{"formula": "ordered Hg0.25Zn0.75Te0.5Se0.5", "sg": "Cm, No. 8", "xc": "DFT (PBEsol)", "remark": "doubtful: the gap is so narrow that the bands may be inverted", "mean electron effective mass [electron masses]": 0.04}
{"formula": "O8 Si1 Sn2 Ti1", "sg": "C2/m, No. 12", "xc": "DFT (PBEsol)", "remark": "doubtful", "mean electron effective mass [electron masses]": 1.70}
{"formula": "Cd1 Mg3 Te6 Zn2", "sg": "Cm, No. 8", "xc": "GLLB-SC", "mean electron effective mass [electron masses]": 0.14}
{"formula": "ordered Al0.5Ga0.5I3O9", "sg": "P3, No. 143", "xc": "r2SCAN meta-GGA", "mean electron effective mass [electron masses]": 0.83}
{"formula": "Cd2 S3 Sn1", "sg": "P2_1/m, No. 11", "xc": "r2SCAN meta-GGA", "remark": "doubtful: the gap is so narrow that the bands may be inverted", "mean electron effective mass [electron masses]": 0.24}
{"formula": "In4Te2SeS", "sg": "Pm", "xc": "PBE+D3(BJ)", "mean electron effective mass [electron masses]": 0.10}
{"formula": "Sn4Ge4Te9S3", "sg": "P1", "xc": "GLLB-SC", "mean electron effective mass [electron masses]": 0.32}
{"formula": "La1 Nb2 O8 Y1", "sg": "C2, No. 5", "xc": "DFT-LDA", "mean electron effective mass [electron masses]": 1.23}
{"formula": "ordered Ga0.5Al0.5P", "sg": "P3m1, No. 156", "xc": "DFT (PBEsol)", "mean electron effective mass [electron masses]": 0.27}
{"formula": "P1 S3 Zn1", "sg": "C2/m, No. 12", "xc": "DFT-LDA", "mean electron effective mass [electron masses]": 0.27}
{"formula": "SnSSe", "sg": "Cm", "xc": "PBE+D3(BJ)", "remark": "doubtful", "mean electron effective mass [electron masses]": 0.32}
{"formula": "Al4 B1 Ga1 N6", "sg": "Cm, No. 8", "xc": "DFT (PBE)", "mean electron effective mass [electron masses]": 0.32}
{"formula": "Hf1 S1 Se1", "case": "isolated sheet", "xc": "DFT-LDA", "mean electron effective mass [electron masses]": 0.30}
{"formula": "MgZn3Si4N8", "sg": "P1", "xc": "BLYP", "mean electron effective mass [electron masses]": 0.32}
{"formula": "ordered Sn0.75Si0.25SSe", "case": "isolated sheet", "xc": "DFT-LDA", "mean electron effective mass [electron masses]": 0.32}
{"formula": "MgCdCl4", "sg": "C2/m", "xc": "PBEsol+D3", "mean electron effective mass [electron masses]": 0.40}
{"formula": "ordered Mg0.125Zn0.875S", "sg": "P3m1, No. 156", "xc": "PBE+D3", "mean electron effective mass [electron masses]": 0.18}
{"formula": "As1 S2 Se1 Tl3", "sg": "Cm, No. 8", "xc": "DFT (PBEsol)", "mean electron effective mass [electron masses]": 0.27}
{"formula": "ordered Mg0.5Zn0.5Ge2O5", "sg": "Amm2, No. 38", "xc": "PBE+D3(BJ)", "mean electron effective mass [electron masses]": 0.26}
{"formula": "Bi1 Sb1 Se1 Te2", "sg": "R3m, No. 160", "xc": "RPBE+D3", "mean electron effective mass [electron masses]": 0.16}
{"formula": "InScAl2O6", "sg": "Cm", "xc": "optB88-vdW", "mean electron effective mass [electron masses]": 0.39}
{"formula": "Cs4GaB3Se12", "sg": "P1", "xc": "DFT (PBE)", "mean electron effective mass [electron masses]": 1.11}
{"formula": "Mo1 Se1 Te1", "sg": "P6_3mc, No. 186", "case": "isolated sheet, 2L", "xc": "DFT-LDA", "mean electron effective mass [electron masses]": 0.59}
{"formula": "As2 In6 P3 Sb1", "sg": "P31m, No. 157", "xc": "r2SCAN+rVV10", "mean electron effective mass [electron masses]": 0.04}